First-principles data

LC-ωPBE + transition-state theory with a kT/h prefactor gives an O₂Si-back-bonded Si dangling bond near the SiO₂/Si(001) interface of model 2 (0.9 Å into the amorphous SiO2 from interface 1, total charge 0, reaction: Si• + H2 → Si-H + H) (remark: one path at one site in one model; an end point may not be fully relaxed; the same calculation in HSE06 missed its lab check) a log10 k_f (k_f in s⁻¹, ZPE-corrected) at 125 °C of 3.7 and a log10 k_f (k_f in s⁻¹, ZPE-corrected) at 400 °C of 7.7.